Within PBEsol, barium strontium ruthenium oxide (BaSr2Ru3O9) [P4/mmm, no. 123] is found to have a N(E) within ~0.4 eV of E_F of 0.565 states/eV per atom, a DOS spin polarization near E_F of -1.66 % and a largest atomic spin magnetic moment of 1.049 μ_B.
Within r²SCAN, Co3GeSnS2 [R-3m] (no spin) is found to have a N(E) within ~0.4 eV of E_F of 0.542 states/eV per atom.
Ba2LaCu3O7 [Pmmm] (-2% uniaxial strain along [001]) was studied in optB88-vdW (remark: doubtful), where its N(E) within ~0.4 eV of E_F equals 0.394 states/eV per atom.
Experimentally, Fe5Si3 (P63/mcm) has an ordered moment of 1.05 μB (Mn5Si3 type, for Fe, one of two inequivalent Fe sites). Within vdW-DF-C09, xifengite (Fe5Si3) is found to have a N(E) within ~0.4 eV of E_F of 0.870 states/eV per atom, a DOS spin polarization near E_F of -38.39 % and a largest atomic spin magnetic moment of 1.698 μ_B.
Sn5Si7 [P3m1] (on the lattice of Ge5Si7) was studied in PBEsol, where its N(E) within ~0.4 eV of E_F equals 0.099 states/eV per atom.
vanadium tungsten nitride (VW2N3) [R32, no. 155] (ordered R32 structure with 42% unlike-atom pairs) was studied in r²SCAN, where its N(E) within ~0.4 eV of E_F equals 0.471 states/eV per atom.
Ru4Ir3 [P3m1] (at 3 GPa) was studied in PBE, where its N(E) within ~0.4 eV of E_F equals 0.865 states/eV per atom.
Within TPSS, intermetallic TiTaNb2Co8 [R3m, no. 160] is found to have a N(E) within ~0.4 eV of E_F of 1.427 states/eV per atom.
Ge2SiSnZn8 [I4/mmm, no. 139] was studied in LDA, where its N(E) within ~0.4 eV of E_F equals 0.223 states/eV per atom, its single-crystal elastic constant C11 equals 95.99 GPa, its single-crystal elastic constant C12 equals 61.69 GPa, its single-crystal elastic constant C13 equals 77.15 GPa, its single-crystal elastic constant C33 equals 76.77 GPa and its single-crystal elastic constant C44 equals 33.53 GPa.
Within PBE, hafnium tungsten titanium oxide (HfWTi2O8) [Pm, no. 6] (remark: doubtful) is found to have a N(E) within ~0.4 eV of E_F of 0.418 states/eV per atom.
Within r²SCAN, intermetallic SrAlSn [P63/mmc, no. 194] (with the lattice vectors of SrGaSn) is found to have a N(E) within ~0.4 eV of E_F of 0.233 states/eV per atom.
tantalum niobium nitride (Ta2NbN3) [Imm2, no. 44] was studied in PBE, where its N(E) within ~0.4 eV of E_F equals 0.078 states/eV per atom.
Within rev-vdW-DF2, Mo3NbSe2Te6 [Cm, no. 8] (remark: doubtful) is found to have a N(E) within ~0.4 eV of E_F of 0.329 states/eV per atom.
Within PBE, Ge3Sb2Se3Te3 [C2/m, no. 12] is found to have a N(E) within ~0.4 eV of E_F of 0.251 states/eV per atom.
Within SCAN, La3TiAl2O9 [P4/mmm] is found to have a N(E) within ~0.4 eV of E_F of 0.159 states/eV per atom, a DOS spin polarization near E_F of 45.43 % and a largest atomic spin magnetic moment of 0.564 μ_B.
ZnCdNi4O8 [F-43m] was studied in revPBE, where its N(E) within ~0.4 eV of E_F equals 0.520 states/eV per atom, its DOS spin polarization near E_F equals 79.87 % and its largest atomic spin magnetic moment equals 0.747 μ_B.